Simulation summary

When barium fluorogermanate (space group R3̄m) is calculated with r²SCAN shifted to the HSE06 gap, the refractive index at long wavelengths is 1.48, the electronic permittivity is 2.18, the refractive index at 589 nm is 1.48, the birefringence at long wavelengths is 0.005, the birefringence at 589 nm is 0.006 and the Abbe number is 100.
We ran r²SCAN+rVV10 shifted to the HSE06 gap on CsAgPtBr₆ (space group P312) and found that its refractive index at long wavelengths is 2.00, its electronic permittivity is 3.99, its refractive index at 589 nm is 2.25, its birefringence at long wavelengths is 0.067, its birefringence at 589 nm is 0.213 and its onset of direct absorption at 1 per μm is 2.21 eV.
We ran r²SCAN+U shifted to the HSE06 gap on Cs₂MnSn₃O₈ (space group R3m) and found that its refractive index at long wavelengths is 1.77, its electronic permittivity is 3.15, its refractive index at 589 nm is 1.81, its birefringence at long wavelengths is 0.070, its birefringence at 589 nm is 0.080 and its onset of direct absorption at 1 per μm is 4.24 eV.
We ran r²SCAN shifted to the HSE06 gap on Zn₂InGaO₅ (space group Cm) and found that its refractive index at long wavelengths is 1.93, its electronic permittivity is 3.72, its refractive index at 589 nm is 1.99, its birefringence at long wavelengths is 0.019, its birefringence at 589 nm is 0.017 and its onset of direct absorption at 1 per μm is 2.92 eV.
We ran r²SCAN+rVV10 shifted to the HSE06 gap on KYZnTe₃ (space group Cmcm) and found that its refractive index at long wavelengths is 2.58, its electronic permittivity is 6.65, its refractive index at 589 nm is 2.88, its birefringence at long wavelengths is 0.145, its birefringence at 589 nm is 0.288 and its onset of direct absorption at 1 per μm is 2.30 eV.
We ran r²SCAN+rVV10 shifted to the HSE06 gap on ordered Ac₂Se₀.₅S₂.₅ (space group Immm) and found that its refractive index at long wavelengths is 2.29, its electronic permittivity is 5.25, its refractive index at 589 nm is 2.41, its birefringence at long wavelengths is 0.032, its birefringence at 589 nm is 0.048 and its onset of direct absorption at 1 per μm is 2.81 eV.
When CsNiRhBr₆ (space group P312) is calculated with r²SCAN+U+rVV10 shifted to the HSE06 gap, the refractive index at long wavelengths is 1.99, the electronic permittivity is 3.94, the refractive index at 589 nm is 2.09, the birefringence at long wavelengths is 0.079, the birefringence at 589 nm is 0.118 and the Abbe number is 10.
As measured, Al2Si2O7 (high-pressure phase) has a refractive index of 1.757 (at 589 nm, mean index, synthesised above about 100 kbar, possible OH content). When Al2Si2O7 (space group C2/c) is calculated with r²SCAN shifted to the HSE06 gap, the refractive index at long wavelengths is 1.61, the electronic permittivity is 2.60, the refractive index at 589 nm is 1.62, the birefringence at long wavelengths is 0.014, the birefringence at 589 nm is 0.014 and the Abbe number is 88.